Simulation summary

HSE06+D3(BJ) predicts that substitutional Cl on the Se site in trigonal Zr<sub>3</sub>Se<sub>2</sub>Te<sub>4</sub> (P-3m1, #164) (1 out of 8) has a substitution energy of -0.12 eV.

r2SCAN meta-GGA gives substitutional Zr on the Hf site (site 1 of 2) in rhombohedral CaHf<sub>4</sub>S<sub>8</sub> (R-3m, #166) (1 out of 8) a substitution energy of -0.19 eV.

mBEEF gives substitutional Au on the Mg site (site 3 of 3) in tetragonal Mg<sub>9</sub>In<sub>4</sub> (I4/m, #87) (1 out of 27) (remark: doubtful: it includes the strain energy of another functional's geometry) a substitution energy of -0.88 eV.

r²SCAN+rVV10+SOC gives substitutional Pb on the Ge site (site 1 of 2) in rhombohedral Ge<sub>3</sub>Te<sub>4</sub> (R-3m, #166) (1 out of 12) (remark: doubtful: it includes the strain energy of another functional's geometry) a substitution energy of -0.13 eV.